First-principles data

| Formula | Theory | Shortest bond from adsorbate N to surface Mo [Å] |
|---|---|---|
| atomic N on Mo(321) | rev-vdW-DF2 | 1.97 |